Simulation summary

Calculations on a N_O center (next to 3 La and 1 Lu) in La2Y2Lu2O9 (P3m1, #156) (site fraction 1/27) with GGA-PBE yield a lattice constant a of 3.746 Å, a lattice parameter c of 17.89 Å, a mean dopant-site bond length (CN = 4) of 2.298 Å and a volume change per atom of 0.184 %.

Calculations on an As_Si center in HfPdSi (Pnma, #62) (x_As = 12.5%) with GGA-PBEsol yield a lattice constant a of 6.519 Å, a unit-cell parameter b of 3.868 Å, a lattice parameter c of 7.529 Å, a mean dopant-site bond length (CN = 9) of 2.676 Å and a volume change per atom of 0.592 %.

With rev-vdW-DF2, we obtain for a Ti_Nb center in YNbSe4 (P2/m, #10) (site fraction 1/4) a lattice constant a of 5.942 Å, a unit-cell parameter b of 3.746 Å, a lattice parameter c of 6.721 Å, a mean dopant-site bond length (CN = 6) of 2.595 Å and a volume change per atom of -0.301 %.

Calculations on a thin film exposing the (11-20) face of GaAlN2 (slab thickness of about 8 Å) with GGA-PBE yield a lattice constant a of 5.143 Å, a unit-cell parameter b of 5.493 Å, a ⟨d_NN⟩ of 1.872 Å and a thickness excluding van der Waals radii of 6.463 Å.